First-principles data

Task: estimate the r2SCAN+rVV10 result for magnesium selenide (I4/m, no. 87) (NM calculation).
Answer: formation enthalpy -1.44 eV per atom
When MgSe (NaCl type (B1), Fm-3m) is measured, the formation enthalpy is -272 kJ/mol (298 K).

Task: estimate the r2SCAN+U result for TlCrO$_{4}$Cl (P4/n, no. 85).
Answer: formation enthalpy -1.25 eV per atom

Task: estimate the HSEsol result for Cu$_{3}$PSe$_{3}$S (Cm, no. 8).
Answer: formation enthalpy -0.31 eV per atom

Q: What does r2SCANh give for Be15NiSe16 (C2/m)?
A: The formation enthalpy is -0.44 eV per atom.

Task: estimate the r2SCAN meta-GGA result for CaMgSn (Pnma, no. 62).
Answer: formation enthalpy -0.65 eV per atom

Q: What does r2SCAN+rVV10 give for CsScTeSe (C2/c, no. 15)?
A: The formation enthalpy is -1.58 eV per atom.

Q: What does r2SCAN meta-GGA give for Pd$_{5}$Pt$_{3}$SiAs$_{15}$ (R3, no. 146)?
A: The formation enthalpy is -0.42 eV per atom.

Task: estimate the r2SCAN+rVV10 result for Sc4Ge5Cl (Cmcm).
Answer: formation enthalpy -0.96 eV per atom

Task: estimate the r2SCAN+U result for cobalt metagermanate (C2/c, no. 15).
Answer: formation enthalpy -1.67 eV per atom

Task: estimate the r2SCAN meta-GGA result for TaNi4RhTe2 (I4/mmm).
Answer: formation enthalpy -0.37 eV per atom

Q: What does r2SCAN meta-GGA give for Au$_{4}$Ga$_{3}$Sn$_{3}$ (P3m1, no. 156)?
A: The formation enthalpy is -0.16 eV per atom.

Task: estimate the r2SCAN meta-GGA result for Na$_{2}$CaAl$_{2}$SiO$_{4}$(PO$_{4}$)$_{2}$ (I4$_{1}$/acd, no. 142).
Answer: formation enthalpy -2.89 eV per atom